DFT results

Task: estimate the MACE-MPA-0 (machine-learned potential) result for Ba$_2$PSbO$_6$ [Fm-3m].
Answer: isotropic shear modulus μ (Hill approximation) 48.42 GPa, Hill Young's modulus E$_H$ 129.1 GPa, Poisson's ratio ν$_H$ in the Hill approximation 0.334, longitudinal sound speed in the polycrystalline material 5.555 km s⁻¹, S-wave velocity of the polycrystalline material 2.777 km s⁻¹ and θ$_D$ from the mean sound velocity 386.3 K

Q: What does GGA-PBEsol give for Zn$_2$HgSTe$_2$ [P3m1]?
A: The isotropic shear modulus μ (Hill approximation) is 18.61 GPa, the Hill Young's modulus E$_H$ is 49.76 GPa, the c$_{11}$ is 75.50 GPa, the c$_{12}$ is 36.97 GPa, the c$_{13}$ is 34.54 GPa and the c$_{33}$ is 96.88 GPa.

Q: What does EAM (force field) give for PtCoPd [P3m1]?
A: The isotropic shear modulus μ (Hill approximation) is 70.16 GPa, the Hill Young's modulus E$_H$ is 191.7 GPa, the c$_{11}$ is 356.4 GPa, the c$_{12}$ is 198.7 GPa, the c$_{13}$ is 171.5 GPa and the c$_{33}$ is 356.9 GPa.

Q: What does SevenNet-l3i5 (machine-learned potential) give for GeSi$_3$O$_8$ [Immm]?
A: The isotropic shear modulus μ (Hill approximation) is 165.9 GPa and the Hill Young's modulus E$_H$ is 409.8 GPa.

Task: estimate the PET-OMAD-S (machine-learned potential) result for PbSnSSe [R3m].
Answer: isotropic shear modulus μ (Hill approximation) 24.59 GPa, Hill Young's modulus E$_H$ 63.83 GPa, c$_{11}$ 85.32 GPa, c$_{12}$ 29.90 GPa, c$_{13}$ 44.01 GPa and c$_{33}$ 67.30 GPa

Q: What does MACE-MPA-0 (machine-learned potential) give for InAl3O6 [Cm]?
A: The isotropic shear modulus μ (Hill approximation) is 56.73 GPa, the Hill Young's modulus E$_H$ is 152.0 GPa, the Poisson's ratio ν$_H$ in the Hill approximation is 0.340, the longitudinal sound speed in the polycrystalline material is 7.193 km s⁻¹, the S-wave velocity of the polycrystalline material is 3.544 km s⁻¹ and the θ$_D$ from the mean sound velocity is 537.2 K.

Task: estimate the PET-OMAD-S (machine-learned potential) result for ScBN$_2$ [P4/mmm].
Answer: isotropic shear modulus μ (Hill approximation) 166.5 GPa, Hill Young's modulus E$_H$ 403.5 GPa, c$_{11}$ 541.7 GPa, c$_{12}$ 20.49 GPa, c$_{13}$ 140.1 GPa and c$_{33}$ 414.0 GPa

Q: What does PET-OMat-S (machine-learned potential) give for ScVSi$_2$ [Pmn2$_1$]?
A: The isotropic shear modulus μ (Hill approximation) is 83.28 GPa and the Hill Young's modulus E$_H$ is 205.5 GPa.